Calculated properties

- zinc blende gallium(III) arsenide, Ga_As-O_As complex, Cs-symmetric defect, net charge -1: r2SCAN mean bond length d_O–Ga from the defect O to its 3 nearest Ga atoms (64-atom host supercell, 1×1×1 k-mesh) 2.027 Å, total spin magnetic moment 0 μB
- Ga-Zn-O in the amorphous phase (Ga:Zn at. ratio 5:1), nearest metal to an H on metal at an O vacancy holding one H (charge -1; with two electrons trapped on metals): r²SCAN ΔSCF (remark: not checked against measurements; a learned potential made the glass; without the cell's charged background, about 0.2 eV higher per unit of positive charge; some sites include a lasting rearrangement of the glass) Ga 2p ⟨ΔEb⟩ over 21 Ga sites (zero at the mean Ga binding energy of the film without defects) -0.31 eV, lowest shift in Ga 2p core-electron binding energy (ΔCEBE) among 21 gallium sites, measured from the gallium mean in the defect-free film -0.79 eV, XPS binding-energy shift of Ga 2p from the gallium average in the defect-free film (highest value among 21 sites where the probed atom is Ga) 0.40 eV, site-averaged gallium 2p core-electron binding energy shift (ΔCEBE) for the 12 sites bonded to 3 oxygen and 1 hydrogen atoms, relative to the gallium mean in the defect-free film -0.31 eV, site-averaged gallium 2p core-electron binding energy shift (ΔCEBE) for the 9 sites bonded to 4 oxygen and 1 hydrogen atoms, relative to the gallium mean in the defect-free film -0.32 eV
- rhombohedral perovskite LAO, point defect Sc_Al, μ_tot(q = +1) = 1 μB, μ_tot(q = 0) = 0 μB: HISS (remark: from an extrapolated curve; such values missed their lab check) lattice relaxation energy in charge state +1, starting from the relaxed structure of charge state 0 1.21 eV, SHR in charge state +1, from the geometry of charge state 0 32
- thermal atomic layer deposition of nickel on Ni(111) from Ni(dmap)2 and H2, dosed in that order, doses: 10 Pa for 2 s then 100 Pa for 10 s, with 5 s purges, dmap: 1-dimethylamino-2-propoxide: a mean-field microkinetic model on r²SCAN+rVV10//rev-vdW-DF2 (worse than guessing on published processes) (remark: this model missed its lab check; the model has no sink for the precursor's carbon, so any that stays limits growth) lowest deposition temperature within the ALD window, scanned from 50 to 400 °C 200 °C
- prereaction complex for the ligand exchange NbHF4(g) + BH3(g) → NbH2F3(g) + BH2F(g), multiplicity: singlet: ωB97M-V//ωB97X-D3(BJ) (remark: not checked against measurements) 298 K enthalpy referenced to the isolated reactants -107.3 kJ mol⁻¹
- reaction CO2* → CO* + O* on Ru/Si-terminated CsCl-type RuSi(110) precovered with 6.2 CO per nm², cell cross-section 0.97 nm^2: optB88-vdW//rev-vdW-DF2 (remark: not checked against measurements) ΔrE for separately adsorbed species -0.77 eV
- hexagonal gallium(III) nitride, point defect Re_Ga, charge +1, spin 1/2, about Cs symmetry, nucleus: Ga with 4 N at 1.94 to 1.97 Å, 3.34 Å from the atom with the most spin: PBEsol on HSE06 geometries (remark: the isotropic part lacks core polarization) ⁶⁹Ga isotropic hyperfine coupling -7.31 MHz, ⁶⁹Ga anisotropic hyperfine parameter b (A∥ = a + 2b) -0.50 MHz
- regular Si-O bond near the interface of SiO2 on the polar faces of 4H-SiC (model 3), 0.2 Å into the amorphous SiO2 from interface 1, the Si face, (0001), of 4H-SiC against SiO2, total charge 0, reaction: Si-O + H2O → Si-OH + H-O: RPBE + transition-state theory with a kT/h prefactor (remark: one path at one site in one model; a route with other bond changes is lower; HSE06 and r2SCAN have different tops; r2SCAN's zero-point terms may not suit the hybrids; not checked against measurements) decadic logarithm of the forward rate constant in 1/s, corrected for zero-point energy, at 125 °C -7.8, decadic logarithm of the forward rate constant in 1/s, corrected for zero-point energy, at 400 °C 0.9, log10 kr (s⁻¹, ZPE-corrected, T = 125 °C) -12.3, log10 kr (s⁻¹, ZPE-corrected, T = 400 °C) -1.8
- C2H5 adsorbed on a (111) iridium surface already carrying 1.9 ethylcyclopentadienyl ligands per square nanometer, cell cross-section 1.61 nm^2: optB88-vdW//rev-vdW-DF2 (remark: the same calculation in rev-vdW-DF2 missed its lab check on clean surfaces; the clean surface's cell may differ in width) shift in adsorption energy vs. the clean surface (positive if weaker) -0.04 eV
- cubic Y2O3 (Ia-3), Bi on Y's site, in its lowest form at each charge: DD-r²SCAN (remark: its two charges lie on unlike sites or axes; not checked against measurements) (0/2-) charge transition level above the VBM 5.37 eV, pressure coefficient of the (0/-2) charge transition level with respect to the valence band edge 36 meV/GPa, shift per unit pressure of the (0/-2) trap depth measured from the conduction band edge, EC − ET -7 meV/GPa
- zinc-blende GaP (F-43m), Te on P's site next to interstitial H, charge +1, spin 1/2, about Cs symmetry, nucleus: P with 1 H at 1.50 Å and 4 Ga at 2.36 to 2.62 Å, 2.62 Å from the atom with the most spin: r²SCAN on HSE06 geometries (remark: this charge is never the stable one; the isotropic part lacks core polarization) isotropic ³¹P hyperfine coupling constant 90.9 MHz, b(³¹P) (A∥ = a + 2b) -13.3 MHz
- interstitially incorporated P in amorphous Ru80P20, starting positions at the largest voids, after relaxation, mean over sites: RPBE on r²SCAN geometries (remark: the same calculation in r2SCAN missed its lab check; a learned potential made the glass; some hops don't start from their lowest state; other atoms move most in some hops; single hops understate the barrier to diffusion) single-hop diffusion barrier, easiest hop 0.76 eV
- Ge–O bond-breaking reaction between the F⁻ ion and Ge(OH)3-OH under aqueous conditions, 3 extra explicit H2O, [etchant] = 1 M, associative pathway: LC-ωPBE-D3(BJ)/SMD//B3LYP-D4 (remark: this method missed its lab check) per-bond log10 TST rate (rate in s⁻¹) for 1 M etchant at T = 25 °C -0.9
- chromium-doped HfO2, antipolar orthorhombic phase (Pbca), 12.5% of cation sites doped, 3.12% of oxygen sites vacant as compensation, fully relaxed, single Hf28Cr4O62 SQS: LDA (remark: not checked against measurements) computed band gap (counting any defect levels) 1.23 eV
- clean (100) surface of MgO, C atom (bonded to 3 H and N; one of 4 alike) of intact adsorbed SiMe2(NMe2)2, coverage = 0.71/nm2: PBEsol ΔSCF on r²SCAN+rVV10 geometries (remark: its lab check passed, but had no case like this) BE(C 1s) relative to E_vac of the surface prior to adsorption (single-line experimental calibration) 290.59 eV
- β-silicon nitride, P_Si-P_Si complex, net magnetization 1 μB (q = +1), 0 μB (q = 0), metastable geometry for q = 0: HISS (remark: one charge is never the lowest (negative U); such values missed their lab check) vertical emission energy for radiative electron capture at charge state +1 1.59 eV, vertical defect-to-conduction-band transition energy, initial charge 0 4.63 eV, vertical transition energy for radiative hole capture, initial charge state 0 2.00 eV, vertical excitation energy from the VBM to the defect level, initial charge state +1 5.03 eV
- monoclinic gallium(III) oxide, Zn_Ga-Zr_Ga complex, charge 0, on the Ga site with 6 O at 1.94 to 2.07 Å, atom: O with 1 Ga at 1.83 Å, 1 Zr at 1.97 Å and 1 Zn at 2.09 Å, 2.0 Å from the defect: HSE06 ΔSCF on r²SCAN geometries (remark: such values missed their lab check) ΔEB(O 1s) relative to the same site in the perfect lattice -0.06 eV, O 1s binding energy minus its site-averaged value in the defect-free lattice -0.29 eV
- clean (100) surface of TiN, surface Ti atom (bonded to 5 N, and to C of the adsorbate; 0.1 Å below the adsorbate-free surface's top heavy atom) beside intact adsorbed MgCp2, coverage = 0.86/nm2: PBEsol ΔSCF on r²SCAN+rVV10 geometries (remark: its lab check passed, but had no case like this; partly dissociated, with a bond stretched by over 18%) binding energy offset of the titanium 2p3/2 photoemission peak from the substrate's own peak 0.09 eV
- rhombohedral (R3m) InGaZnO4 in which 4% of the Ga is replaced by W ([W] = 4.9×10²⁰ cm⁻³), Ga, Zn in separate layers, ordered array of neutral dopants, undoped-host r2SCAN cell, site point group 3m, SOC off: r2SCAN (remark: not checked against measurements; another form is close in energy, and other methods may prefer it) Fermi level position above the CBM 0.776 eV
- Ge(110) with a monolayer of H (one on each outermost Ge atom), etch step (*Ge)Ge(OH)3 + H2O(g) + NH3(g) → *GeH + Ge(OH)4(g) + NH3(g) (H2O breaking the last Ge-Ge back bond, with NH3 as the proton's relay; once the site has reacted with 2 H2O), supercell cross-section 1.36 nm²: r²SCAN+rVV10 (remark: this method missed its lab check on barriers) energy barrier from the adsorbed reactants to the transition state 0.82 eV, saddle-point energy relative to the separated-reactant asymptote -0.20 eV, overall Ea (max. rise from any state to a later one, incl. desorption) 0.82 eV
- ScCl3 on the Sc/Si-terminated ScSi(010) surface (c < a < b setting): rev-vdW-DF2 (remark: this method missed its lab check on binding energies) adsorption free energy in the harmonic approximation at 200 °C and 10 Pa -2.62 eV, adsorption free energy in the harmonic approximation at 300 °C and 10 Pa -2.35 eV, adsorption free energy in the harmonic approximation at 400 °C and 10 Pa -2.08 eV
- the reaction AlH(CH3)2* → Al(CH3)2* + H* on Al-terminated RuAl(100) precovered with 2.5 Me-amd per nm², 1.61 nm² cell, Me-amd: N,N'-dimethylacetamidinate: harmonic transition-state theory on RPBE//rev-vdW-DF2 log10 kf(200 °C) in s⁻¹ 3.7, log10 kf(300 °C) in s⁻¹ 5.5, log10 kf(400 °C) in s⁻¹ 6.7, base-10 logarithm of the per-site reverse rate constant in s⁻¹ at 300 °C and unit coverages 11.3, log10 γ (reaction probability per gas-phase collision with the surface, no blocking by the layer, 300 °C) -12.9
- alpha-Al2O3 (R-3c), vacancy of O next to a vacancy of O, net spin 1 μB at charge +3 and 0 μB at charge +2: r2SCAN (remark: one charge is never the lowest (negative U); the pair isn't bound at some charges) ΔQ (+3/+2) 1.77 amu^½ Å, largest single-atom relaxation between charge states +3 and +2 0.18 Å
- K-for-W substitution in amorphous W2C, arithmetic mean over sites: PBEsol on r²SCAN geometries (remark: not checked against measurements; a learned potential made the glass) substitutional energy with respect to bulk potassium and bulk tungsten 4.00 eV